Simulation summary

According to SOGGA11-X, HfSiGe₂O₈ (C2/m) has a calculated minimum direct band gap of 6.616 eV.

At the GGA-PBEsol level, Ba₂SrO₃ (Cmcm) shows a bulk modulus K of 78 GPa.

At the MACE-MPA-0 (machine-learned potential) level, SrTi₂C₂ (I4/mmm) (at the lattice parameters of SrMn₂C₂) (remark: without LO-TO splitting) shows a top zone-centre optical mode of 563 cm^-1.

At the HSE06 level, gadolinium orthogallate (GdGaO₃) (R3̄c) shows a formation energy of -2.73 eV/atom.

At the GGA-PBEsol level, HfRu₂Si₂ (I4/mmm) shows a lowest zone-centre optic mode frequency (negative when imaginary) of 83.09 cm^-1.

At the r²SCAN level, GaAl₄BP₆ (Cm) shows a mean atomic volume of 18.9 Å3/atom.

According to GGA-PBEsol, ScHf4N4 (I4/m) has an elastic stiffness c33 of 506.6 GPa, an elastic stiffness c44 of 127.2 GPa, a Hill-averaged Poisson ratio of 0.238, a vL (polycrystal) of 5.895 km/s, a shear sound speed (polycrystalline) of 3.458 km/s and a Debye temperature ΘD from the average sound velocity of 489.6 K.

At the r²SCAN level, W3MoRh2 (Fmm2) shows a density of states N(E) averaged over approximately EF ± 0.2 eV of 0.896 states/eV per atom, a Drude ħω_p (rms average over x, y and z) of 4.291 eV and a ⟨ρλ⟩ (orientational average) of 9.856 10⁻¹⁶ Ω m².

According to rVV10, Hf₃Te₂SH₃Br₃ (Cm) has a bulk modulus K of 39 GPa.

At the r²SCAN level, Ca₂AgCuS₄ (C2/m) (remark: without LO-TO splitting) shows a top zone-centre optical mode of 314 cm^-1.

At the PET-OMat-S+D3(BJ) (machine-learned potential) level, Lu₄N₂O₃ (C2/m) (remark: without LO-TO splitting) shows a top zone-centre optical mode of 725 cm^-1.

According to GGA-PBEsol, Cs₂SeI₄ (I4/mmm) has a calculated minimum direct band gap of 1.575 eV.